Calculated properties

When a Zn atom (with a share of the trapped electrons; neighbours O at 2.01, 2.01 and 2.26 Å; nearest metal Zn at 2.44 Å; 2.42 Å from the defect) at an O vacancy (charge 0; the missing O was bonded to 1 Ga and 2 Zn; nearest metals Zn at 1.8 Å, Zn at 2.4 Å, Ga at 3.5 Å, Zn at 3.6 Å and Zn at 3.6 Å) in InGaZnO4 in the amorphous phase is calculated with HSE06 on r2SCAN geometries (remark: such values missed their lab check; a learned potential made the glass; it may ionize in a larger cell; includes a lasting rearrangement of the glass), the QCC C_Q for Zn-67 is 23.7 MHz and the EFG asymmetry parameter η is 0.32. We ran r2SCAN+rVV10 on a free-standing (100) film of 8 cation layers cut from tetragonal (P42/nmc) HfO2 (indexed on a 3.6 × 3.6 × 5.2 Å cell, with 1 NH3 taken up on each face per 37 Å² cell) (remark: not checked against measurements) and found that its parent-crystal ΔE vs. bulk monoclinic (P21/c) is 127.8 meV per cation. When the reaction HCl* → Cl* + H* on W(110) is calculated with harmonic transition-state theory on RPBE//rev-vdW-DF2 (remark: the saddle is mainly another motion than the bond's breaking), the log10(k_rev/s⁻¹) at 300 °C, per site at unit coverages is -4.5 and the log₁₀ of the surface reaction probability per collision from the gas phase at 300 °C is -2.0. We ran HSE06 on the Mn_i-B_Si associate in silicon (charge +1, spin 5/2, about C3v symmetry, nucleus: B with 4 Si at 2.09 to 2.18 Å and 1 Mn at 2.21 Å, part of the defect, 2.21 Å from the atom with the most spin) (remark: in a test radical the isotropic part was over 25% off the all-electron value) and found that its isotropic ¹¹B hyperfine coupling constant is -5.92 MHz and its dipolar hyperfine coupling T of ¹¹B (A∥ = a_iso + 2T) is 0.88 MHz. We ran B3LYP-D4/C-PCM on the first transition state in the aqueous oxidation of the Si-H bond of Si(GeH3)2(OH)-H (a cluster model of SiGe) by peracetic acid (3 further explicit waters, etchant at 1 mol/L, multistep oxidation; at this point: Si-O forms and 2 H transfers) and found that its d(Si–H) for the bond to the leaving group is 1.487 Å, its unsigned wavenumber of the imaginary mode is 557 cm-1, its forming Si–O bond distance is 2.012 Å and its ∠(incoming group···central atom–leaving group) is 76 deg. We ran PBE0-D3(BJ)//ωB97X-D3(BJ) on the process e⁻ + SiH3(NiPr2) → SiH3 + NiPr2⁻ (dissociative attachment, gas phase) (remark: not checked against measurements) and found that its thermodynamic threshold (T = 0 K) is 2.91 eV. We ran r2SCAN+rVV10//rev-vdW-DF2 on layer of Ti adatoms on the (100) surface of TiN with mixed N-Ti termination (1.07 nm² cell) (remark: not checked against measurements; lies above a mixture of thinner and denser layers in rev-vdW-DF2; may include the slab's own magnetism) and found that its ΔE_f per adsorbate at 9.3 nm^-2 vs. Ti(s), mean is 0.27 eV. When the gas-phase ligand exchange TiI4 + Si2H6 → TiHI3 + SiH3SiH2I is calculated with CCSD(T)//ωB97X-D3(BJ) (remark: not checked against measurements), the H(products) − H(reactants) at 298 K is 101.3 kJ/mol. We ran binary-encounter-Bethe (BEB) theory on Hartree-Fock orbitals with an ωB97M-V threshold on gaseous CrO2Cl(NH2) (name: amidochlorodioxochromium) (remark: not checked against measurements; its ionization threshold is unsure; Hartree-Fock's electronic state may differ from DFT's) and found that its electron-impact ionisation rate coefficient for Maxwellian electrons at kT = 2 eV is 1.1e-16 m³/s, its electron-impact ionisation rate coefficient for Maxwellian electrons at kT = 3 eV is 1.2e-15 m³/s, its electron-impact ionisation rate coefficient for Maxwellian electrons at kT = 5 eV is 9.6e-15 m³/s and its electron-impact ionisation rate coefficient for Maxwellian electrons at kT = 10 eV is 5.9e-14 m³/s. When the reaction Si-H + HBr → Si-Br + H2 of one molecule with one Si-H bond in Si44N62H26 model of a-SiN:H with 20% hydrogen content (at one 1.48 Å bond picked as typical, with the attacked Si bonded to 2 H and 2 N, and the leaving H to 1 Si) is calculated with r2SCAN+rVV10 (remark: barely checked against measurements; the glass is a bond-switching model; other bonds change too; probably about 0.2 eV too low, to judge by coupled cluster on molecules), the transition-state energy relative to the gas-phase molecule and pristine glass is 1.86 eV and the E_act with respect to the molecule's most favorable state next to the bond is 0.13 eV. When the etch step *GaF2 + HCl(g) → *GaF2-Cl + H (on 1 N) (HCl splitting its H-Cl bond) on GaN(0001), with three F for every four top Ga atoms (1.05 nm² cell) is calculated with HSE06-D3(BJ)//r2SCAN+rVV10 (remark: not checked against measurements; other bonds change too; the polar slab has an unscreened field), the E(product) − E(separated reactants) is -0.73 eV. When the Fe_Zr defect in baddeleyite (zirconia) (charge -1, spin 5/2, about C1 symmetry, nucleus: Fe with 6 O at 1.96 to 2.34 Å, part of the defect and with the most spin) is calculated with DD-PBE0 on HSE06 geometries, the site spin magnetisation (Voronoi-cell integration) is 4.271 electrons. When O at the coincidence heterointerface of Cu(111) on Si-terminated 3C-SiC(111) (one solute atom per 0.72 nm², matched at 13:9 surface cells, rotated by 13.9°, SiC strained by -1.4% and -1.4%) is calculated with PBEsol (remark: the same calculation in r2SCAN missed its lab check; an idealized interface, with no sites tried inside the SiC; the conductor would break within itself first), the Δ(2γ_int) per solute atom in the Rice-Wang model, solute on the Cu fracture surface (negative = embrittling) is 0.43 eV. When one CO molecule in amorphous SiCN:H dielectric whose H atomic fraction is 21% (represented by Si46N32C26H28) (at one cell's lowest site, centred 2.35 Å from the nearest atom of the undisturbed glass, closest contact C to H 2.28 Å, at rest) is calculated with r2SCAN+rVV10 (remark: the glass is a bond-switching model; for the intact gas, which may also react with the glass), the highest harmonic vibrational wavenumber of the guest in the rigid glass is 2150 cm-1, the 2nd highest harmonic frequency of the guest (host atoms fixed) is 200 cm-1, the 3rd highest harmonic vibrational wavenumber of the guest in the rigid glass is 150 cm-1, the harmonic wavenumber ν̃ of the 4th highest guest mode in a rigid glass matrix is 120 cm-1, the harmonic wavenumber ν̃ of the 5th highest guest mode in a rigid glass matrix is 100 cm-1 and the harmonic wavenumber ν̃ of the 6th highest guest mode in a rigid glass matrix is 80 cm-1. When the Al_i defect in aluminum nitride (charge 0, spin 1/2, about Cs symmetry, nucleus: N with 4 Al at 1.85 to 1.90 Å, 3.65 Å from the atom with the most spin) is calculated with PBEsol on HSE06 geometries, the isotropic part of the nitrogen-14 hyperfine tensor is 24.9 MHz, the nitrogen-14 anisotropic hyperfine parameter (A∥ − a)/2 is 2.39 MHz, the ¹⁴N nuclear quadrupole coupling constant is -0.31 MHz and the site spin magnetisation (Voronoi-cell integration) is 0.060 electrons. We ran LDA on monoclinic (P21/c) ZrO2 with Ca on 3.12% of the cation sites and compensating vacancies on 1.56% of the O sites (clamped to the polar phase's (111) plane at +1% biaxial strain, in its own lowest orientation, one quasi-random Zr31CaO63 cell) (remark: not checked against measurements) and found that its calculated band gap E_g (counting any defect levels) is 3.48 eV. We ran r2SCAN on the P_C-F_C associate in 4H-silicon carbide [P63mc, hexagonal] (4H polytype, charge 0, on the C site with 4 Si at 1.89 Å) and found that its net Bader charge of one carbon atom located 3.9 Å from the center of the defect, for the lower-valued of 2 kinds of site there is -2.77 e, its net Bader charge of one carbon atom located 3.9 Å from the center of the defect, for the higher-valued of 2 kinds of site there is -2.67 e, its Bader charge on a single C atom at 4.1 Å from the defect centre is -2.75 e, its net Bader charge of one carbon atom located 4.4 Å from the center of the defect, for the lower-valued of 2 kinds of site there is -2.74 e, its net Bader charge of one carbon atom located 4.4 Å from the center of the defect, for the higher-valued of 2 kinds of site there is -2.66 e and its Bader charge on a single C atom at 4.9 Å from the defect centre is -2.74 e. When *CH3C(O)CC(CH3)O → *CH3CCC(CH3)O + *O over Mo(110) is calculated with rev-vdW-DF2, the C–O distance in the transition state, breaking bond is 1.88 Å, the modulus of the imaginary harmonic frequency of the transition structure on a rigid slab is 370 cm-1, the net adsorbate charge at the transition state from Bader analysis is -2.15 e and the zero-point energy correction to the forward activation energy is -0.06 eV. When H-substituted ZnO (P63mc, O-site dopant fraction 2.08%, dopant density 8.8×10²⁰ cm⁻³) (periodic array of neutral dopants, at the undoped r2SCAN lattice, site symmetry 3m, no spin-orbit coupling) is calculated with LAK on r2SCAN geometries (remark: not checked against measurements; another form is close in energy, and other methods may prefer it), the Fermi level position above the CBM (pristine host, same electron density, compensating jellium) is 1.026 eV. We ran binary-encounter-Bethe (BEB) theory on Hartree-Fock orbitals with an ωB97M-V threshold on gaseous LaH(OMe)2 (name: hydridodimethoxolanthanum) (remark: not checked against measurements; Hartree-Fock's electronic state may differ from DFT's) and found that its electron-impact TICS at 10 eV is 0.522 Å², its electron-impact TICS at 12 eV is 1.35 Å², its electron-impact TICS at 15 eV is 2.96 Å², its electron-impact TICS at 20 eV is 5.94 Å², its electron-impact TICS at 30 eV is 10.1 Å² and its electron-impact TICS at 50 eV is 13.8 Å². We ran r2SCAN on an In atom (bonded to 6 O at 2.13 to 2.29 Å) (the higher in coupling of 2 such) in amorphous In2O3 (defect-free, quenched sample 4) (remark: such values missed their lab check, which had only other elements; a learned potential made the glass) and found that its ¹¹⁵In quadrupolar coupling constant C_Q is 184 MHz and its EFG asymmetry parameter η is 0.13. When the reaction Si-O + NH3 → Si-NH2 + H-O of one molecule with one Si-O bond in borophosphosilicate glass (Si28B6P4O75, B:P:Si = 3:2:14) (at one 1.65 Å bond picked for a low product, with the attacked Si bonded to 4 O, and the leaving O to 1 P and 1 Si at an angle of 137° to the bond) is calculated with r2SCAN+rVV10 (remark: the glass is a bond-switching model), the calculated gamma-point energy gap of the simulation cell before exposure to the molecule is 5.71 eV, the calculated Γ-point electronic gap of the cell in the initial state (molecule in place, not yet reacted) is 5.59 eV, the calculated Γ-point band gap of the cell at the transition state is 4.55 eV and the calculated Γ-point electronic gap of the cell in the reaction's final state is 4.79 eV. When breakup of surface-bound B2 into 2 adsorbed B on RuAl(100) terminated by Al is calculated with r2SCAN+rVV10//rev-vdW-DF2 (remark: the same calculation in rev-vdW-DF2 missed its lab check; the saddle has no imaginary mode on a rigid slab; the top lies below the separated reactants or products), the forward activation barrier from the adsorbed reactant is 1.43 eV. When the gas-phase DEA reaction PS2 + e⁻ → PS + S⁻ is calculated with r2SCAN-D4//ωB97X-D3(BJ) (remark: not checked against measurements), the thermodynamic threshold (T = 0 K) is 1.39 eV. When Si vacancy in YSi [Cmcm] is calculated with r2SCAN, the relaxation volume V_rel calculated with a supercell of 96 lattice sites is 0.1 Å3. We ran r2SCAN ΔSCF on r2SCAN+rVV10 geometries on an O atom (bonded to H and C, and to Zn of the surface; accepting an H bond from O, donating an H bond to O) of intact adsorbed EtOH on hydroxylated wurtzite ZnO(0001) (5.6 bridging OH/nm²) (coverage 0.92 per nm²) (remark: the slab has an unscreened polarization field; the slab's own field lowers the top's lines by roughly 0.2 eV against the substrate's; at best metastable, as a reacted form is lower; a bond of the surface opens) and found that its O 1s XPS peak position on a binding-energy scale zeroed at the adsorbate-free surface's vacuum level and calibrated with one measured line is 535.54 eV, its O 1s core-level shift with respect to the substrate line is 2.27 eV and its initial-state part of BE(O 1s) − BE(substrate O 1s) is 1.01 eV. We ran r2SCAN+rVV10 on a free-standing (101) film of 6 cation layers cut from tetragonal (P42/nmc) HfO2 (indexed on a 3.6 × 3.6 × 5.2 Å cell, 1×2 cell, bare, doped with 2 Al for Hf and 1 O vacancy per 89 Å² cell, dopants in the outermost cation layer) (remark: not checked against measurements) and found that its average ECN of Al is 4.4, its average bond length around aluminum is 1.831 Å, its average Bader effective charge of Al is 2.49 e, its Al–Al nearest-neighbour separation is 4.46 Å, its min. V_O–Al spacing is 1.97 Å and its average change in bond vectors far from the dopants is 0.15 Å. When adsorbed HCOOH on Rh(111) with preadsorbed Cl at 6.0 atoms/nm² (1.01 nm² cell) is calculated with optB88-vdW//rev-vdW-DF2 (remark: the same calculation in rev-vdW-DF2 missed its lab check on clean surfaces), the adsorbate binding energy (negative = attractive) is -0.78 eV. We ran PBE0-D4//rev-vdW-DF2 on the sublimation Ga2(C3H7S)6(s) → Ga2(C3H7S)6(g) (C3H7S has SMILES CC(C)[S-]) (molecular crystal, space group P-1, 1 formula unit per primitive cell, hypothetical packing copied from the Al analogue, an ordered model of a disordered crystal) (remark: the same calculation in rev-vdW-DF2 missed its lab check on differences between like compounds) and found that its E_sub (no ZPE or thermal corrections) is 141.2 kJ/mol, its ΔH_sub(298 K) estimated as ΔE_static − 2RT is 136.3 kJ/mol and its D4 dispersion contribution to the static sublimation energy is 155.9 kJ/mol. When the O_As defect in gallium arsenide (charge 0, spin 1/2, about C3v symmetry, nucleus: Ga with 3 As at 2.46 Å, with the most spin) is calculated with PBEsol on HSE06 geometries (remark: this charge is never the stable one; the isotropic part lacks core polarization), the A_iso(⁶⁹Ga) is 1193 MHz and the ⁶⁹Ga anisotropic hyperfine parameter b (A∥ = a + 2b) is 57.0 MHz. We ran transition-state theory on r2SCAN+rVV10 on the reaction Ru(C5H5)* + H2 → RuH(C5H5)* + H* (with that H on an atom that held the fragment) on methylated amorphous SiO2 (a model of SiOCH), with 2.8 Si-CH3 and 1.4 OH per nm², carrying the product of O-H* + RuCp2 → O-Ru(C5H5)* + CpH (1.45 nm² cell, gas at 10 Pa) (remark: not checked against measurements; one patch of a glass that a learned potential made; the slab may have a lower form) and found that its log10(ν / s⁻¹) of the reaction out of the adsorbed state at 250 °C is 13.1 and its log k (base 10, k in s⁻¹) for the surface reaction from the adsorbed state at 250 °C is 4.3. We ran PBEsol ΔSCF on HSE06 geometries on a C atom (bonded to 4 Si at 1.88 to 1.93 Å; 0.7 Å into the 4H-SiC from the interface at the C face (000-1) of 4H-SiC) in a stack of nitrided SiO2 on the (0001) and (000-1) faces of 4H-SiC (remark: atoms' shifts narrowly missed their lab check; one small model of the interface) and found that its ΔE_B(C 1s) referenced to the average line position inside the 4H-SiC layer is 0.65 eV, its initial-state part of the C 1s XPS chemical shift, measured from the mean peak position inside the 4H-SiC is 0.49 eV and its final-state term of ΔE_B(C 1s) relative to the mean line inside the 4H-SiC layer is 0.16 eV.